First-principles data

[DFT-r2SCAN] SnHf2MoS8 in C2/m, No. 12, neutral Hf vacancy defect (Vac_Hf), 24-atom supercell: DOS within ~0.4 eV of E_F = 0.294 states/eV per atom
[PET-OMAD-S (machine-learned potential)] ScPd6PbGe in P-6: incompressibility = 142 GPa
[DFT-r2SCAN] FeAsSe in P21/c, No. 14, (010)-oriented surface, t_film = 5.8 Å: valence band maximum below the vacuum level = 4.92 eV
[MS0] TlAlSe2 in I4/mcm, No. 140: theoretical energy gap = 0.73 eV
[DFT-r2SCAN] Mn10Ge3Si3 in P-62m, No. 189, neutral Mn vacancy defect (Vac_Mn) (next to 3 Ge, 2 Mn and 3 Si), 32-atom supercell: DOS within ~0.4 eV of E_F = 0.438 states/eV per atom, electron spin polarization in an energy window around E_F = -24.66 %, total magnetization of the cell = 56.17 Bohr magnetons, largest local magnetic moment (spin contribution) = 3.445 Bohr magnetons
[DFT-r2SCAN] VCo3 in P63/mmc, (0001) surface, 18.0 Å film (remark: doubtful): vacuum work function = 4.95 eV
[HSE06+D3] WMoSSe3 in Pmc21, No. 26, two-dimensional crystal, layer number N = 1: theoretical direct gap E_g,dir = 2.168 eV
[HISS] BaAlSiF in P4/nmm, No. 129, (100)-oriented surface, t_film = 12.6 Å: theoretical direct gap E_g,dir = 0.420 eV